First-principles data

Calculations on tetragonal MnSnTe4Tl2 (I-42m) with r²SCAN (remark: not the ground state) yield a calculated largest spacing between adjacent energy levels near the Fermi level of 0.743 eV and a calculated E_gap (HOMO-LUMO) of 0.743 eV.
Calculations on a substitutional Sc impurity at the Ti site (ScTi) (next to 8 Ru) in orthorhombic AlNb2Ru6Ti3 (Pmm2) (substitution level 1/6) with PBEsol (remark: doubtful: the average over energy may be far from the value at the Fermi level itself, and can even change the other way) yield a mean density of states in a window of roughly ±0.4 eV centred on E_F of 0.377 states/eV per atom.
With PBEsol, we obtain for the (11-20) facet of trigonal Al2AsB2P3 (P3m1) (3.5-Å-thick slab) a surface energy per unit area of 0.4 J m⁻².
With LDA, we obtain for the (100) facet of orthorhombic Cd2HgS2Se (Cmc21) (18.9-Å-thick slab) an electron affinity χ of 5.0 eV.
Calculations on orthorhombic O4S3Y4 (Amm2) with r²SCAN yield a volume per atom of 17 A^3/atom.
Calculations on the (0001) facet of hexagonal Cu2Sn3 (P63/mmc) (6.3-Å-thick slab) with HSE06 yield a mean density of states in a window of roughly ±0.2 eV centred on E_F of 0.540 states/eV per atom.
Calculations on a substitutional S impurity at the Se site (SSe) (next to 2 Ir and 1 Ni) in monoclinic IrNiSe4 (C2/m) (substitution level 1/24) with r2SCAN+rVV10 (remark: doubtful: it includes the strain energy of another functional's geometry) yield a substitution energy E_sub of -0.2 eV.
Calculations on the (110) facet of B2 neptunium arsenide (7.3-Å-thick slab) with PBEsol yield a surface energy per unit area of 1.1 J m⁻².